First-principles data

Crystal  System  Method  MFA Curie temperature from disordered spin configurations [K]
CsCl-type zirconium cobalt  transition: Curie  r2SCAN disordered spins  733